Simulation summary

CuAuO4F2, two-dimensional structure | LDA+U | electron effective mass 3.11 electron masses